Crystal & Symmetry & System & Method & Remark & Result & measured \\
\hline
Sr$_3$Ca$_5$Mn$_7$TiO$_{24}$ & Cm & - & r2SCAN & - & Curie–Weiss θ -251 K & - \\
La3Pt2Zn9 & Immm & - & r2SCAN & - & electric field gradient V$_{zz}$ at Pt 26.9 ×10²¹ V/m²; η$_Q$(Pt) 0.74 & - \\
Co$_2$PdSn$_4$ & R$\bar{3}$m & - & r2SCAN & - & C12 73.5 GPa & - \\
berlinite-type GaPO$_4$ & - & at 600 K & r2SCAN & - & phonon frequency below which 50% of the heat is carried 52 cm^-1 & - \\
Ba$_3$SrBi$_2$O$_9$ & P$\bar{3}$m1 & - & HSE06+SOC & - & electrical conductivity per relaxation time σ/τ of the undoped material at 900 K 0.0017 ×10¹⁸ per Ω m s & - \\
interface between Cu (111) and HfC (110) & - & - & r²SCAN+rVV10 & - & separation work 3.34 J/m2; adhesion energy W$_{ad}$ (capped at twice the metal's surface energy) 3.34 J/m2; angle of contact 37 deg & - \\
KLuP$_2$O$_7$ & P2$_1$/c & at 300 K & r2SCAN & - & percentage of the inverse lifetime of heat-carrying phonons due to four-phonon collisions 17; percentage of lattice thermal conductivity from wave-like tunnelling 43 & - \\
SrZrF$_6$ & Cmme & Zr$_\text{i}$ center, in the growth that favours it most & r²SCAN with HSE06 band edges & further charges may be stable & defect formation energy at mid-gap -2.25 eV & - \\
cubic perovskite CsCaBr$_3$ & Pm$\bar{3}$m & n-type conduction & HSE06+SOC & - & Seebeck coefficient (1e+18 cm⁻³ doping, 600 K) -448 uV/K; Seebeck coefficient (1e+19 cm⁻³ doping, 600 K) -255 uV/K; Seebeck coefficient (1e+20 cm⁻³ doping, 600 K) -108 uV/K & - \\
Sc8CoPt2 & C2/m & - & r²SCAN+SOC & - & MAE per unit volume 0.16 MJ/m³; magnetocrystalline energy 0.22 meV per magnetic atom & - \\
TiSn$_2$O$_4$ & P4$_2$/mbc & Nb$_\text{Ti}$ center, in the growth that favours it most & r²SCAN with HSE06 band edges & - & defect formation energy at mid-gap 0.18 eV & - \\
ordered Ba$_{0.5}$Ca$_{0.5}$AuGe & P$\bar{3}$m1 & - & r2SCAN & - & electric field gradient V$_{zz}$ at Au 27.8 ×10²¹ V/m²; η$_Q$(Au) 0.00; Au NQCC (absolute value) 368 MHz; highest ν$_{NQR}$(Au) 184 MHz & - \\
Na$_3$VO$_4$·3H$_2$O & R3 & - & r2SCAN & - & rms displacement of Na along c at 298 K 0.119 Å; square root of the mean-square displacement (MSD) of Na along an axis normal to c at 298 K 0.124 Å; rms displacement of V along c at 298 K 0.083 Å; square root of the mean-square displacement (MSD) of V along an axis normal to c at 298 K 0.085 Å; rms displacement of O along c at 298 K 0.108 Å; square root of the mean-square displacement (MSD) of O along an axis normal to c at 298 K 0.114 Å & - \\
amorphous Ti$_{33.33}$O$_{66.67}$ & - & H$_\text{i}$ center, mean over sites, Fermi level at the valence band's top, against H2 molecules & HSE06 & this method failed its lab check; a learned potential made the glass; the carrier often lies away from the defect & ΔE$_f$ (charge state -1) 3.59 eV & - \\
La$_3$CrWO$_6$S$_3$ & P6$_3$/m & - & r²SCAN+SOC & - & orbital moment per Cr atom (M ∥ c) -0.014 μB; orbital magnetic moment of chromium with spins along the a axis -0.013 μB & - \\
FeAl$_2$Si$_2$ & C2/m & - & r2SCAN & - & incompressibility 138 GPa & - \\
FeNi$_3$Ga$_2$ & P$\bar{3}$m1 & - & r²SCAN+SOC & - & magnetocrystalline energy -0.29 meV per magnetic atom & - \\
A-type Y$_2$O$_3$ & P$\bar{3}$m1 & La$_\text{Y}$ center, in the growth that favours it most & r²SCAN with HSE06 band edges & - & defect formation energy at mid-gap 0.33 eV & - \\
Sr$_2$GaGeN & P2$_1$/m & Gd$_\text{Sr}$ center, site 2e at 0.2 0.25 0.97 & r²SCAN with HSE06 band edges & further charges may be stable; 4f levels left out & E(0/+) - E$_{VBM}$ 0.47 eV; E$_{CBM}$ - E(0/+) 0.02 eV & - \\
rock-salt LaSb & Fm$\bar{3}$m & - & revTPSS & - & unit-cell parameter a 6.502 Å & a = 6.48 Å (NaCl type (B1)) \\
ordered In$_{1.5}$Ga$_{0.5}$O$_3$ & R$\bar{3}$ & Ga$_\text{i}$ center, in the growth that favours it most & r²SCAN with HSE06 band edges & further charges may be stable & ΔE$_f$(q = +1) with the Fermi energy at the VBM 0.22 eV & - \\
Ta$_{11}$Nb & Cmmm & - & r2SCAN & - & width of the energy range where the principal components of Re ε differ in sign 0.00 eV & - \\
9R-BaSiO$_3$ & - & O$_\text{i}$ center, in the growth that favours it most & r²SCAN with HSE06 band edges & further charges may be stable & defect formation energy at mid-gap 1.21 eV & - \\
AgIn$_2$PSe$_2$ & I$\bar{4}$m2 & - & GW (G₀W₀@r²SCAN) & - & calculated direct gap E$_g$^dir 0.94 eV; calculated electronic band gap E$_g$ with SOC included 0.90 eV; calculated lowest direct bandgap including spin-orbit interaction 0.90 eV & - \\
double perovskite Ba$_2$InNbO$_6$ & - & Nb$_\text{In}$ center, in the growth that favours it most & r²SCAN with HSE06 band edges & further charges may be stable & defect formation energy at mid-gap -1.68 eV & - \\
La$_3$Ge$_6$N$_{11}$ & P4bm & - & r2SCAN & - & polaronic hole mass 4.5 m0 & - \\
Cu6MnWSe8 & P-4m2 & - & r²SCAN+SOC & - & orbital moment per Mn atom (M ∥ c) 0.039 μB; orbital moment μ$_L$ of Mn with magnetisation parallel to [110] 0.041 μB & - \\
Rb₂IrCl₄F₂ & C2/m & - & r²SCAN+rVV10 & - & electric field gradient V$_{zz}$ at Ir -40.5 ×10²¹ V/m²; η$_Q$(Ir) 0.15 & - \\
La$_3$Mg$_3$Ir$_2$In & P$\bar{6}$2m & 193Ir Mössbauer parameters & r2SCAN & - & Ir quadrupole splitting 2.96 mm/s; electric field gradient V$_{zz}$ at Ir 19.2 ×10²¹ V/m²; η$_Q$(Ir) 0.00 & - \\
Ni$_3$Mn$_2$V(PO$_4$)$_6$ & P1 & - & r²SCAN+U & - & per-atom electron population of the occupied P(3p) states 1.0; mean energy of the filled phosphorus 3p states measured from the valence band edge -5.51 eV; per-atom electron population of the occupied O(2p) states 5.0; mean energy of the filled oxygen 2p states measured from the valence band edge -3.46 eV & - \\
Ge4Se3S & Pmn21 & holes & r²SCAN+SOC & The undoped crystal's own electrons and holes change the coefficient by 10 μV/K or more up to 10¹⁸ per cm³ at 900 K, and the second set's often at heavier doping and lower temperature too. Those values hang on the gap, and on giving electrons and holes the same relaxation time. r2SCAN usually makes a gap too narrow. HSE06 gives these bands a gap of 1.12 eV & highest power factor normalised by the relaxation time at 900 K 110 ×10¹⁰ W/(m K² s) & - \\
Mo$_3$Rh$_2$Pt$_2$ & P$\bar{1}$ & - & r2SCAN & - & electric field gradient V$_{zz}$ at Pt 4.02 ×10²¹ V/m²; η$_Q$(Pt) 0.18 & - \\